First-principles data

According to DFT (PBE), monoclinic Hf<sub>2</sub>CN [Pm, monoclinic] (+1.2% shear, axes [001] and [100]) has a calculated band gap of 0.0 eV. According to DFT (PBE), Zr3Mn3Bi2 [R32] (spins alternating (0001) planes) has a calculated band gap of 0.0 eV.